DFT results

When Rb replacing Cs in cesium strontium chloride (CsSrCl3) (Pnma) is calculated with the study of a defect in DD-RSH-CAM (with r²SCAN+rVV10's lattice and size correction), the defect's donor level by DD-RSH-CAM, below the conduction-band bottom is 7.18 eV and the defect's deepest level by DD-RSH-CAM, from the nearer band edge is 1.89 eV.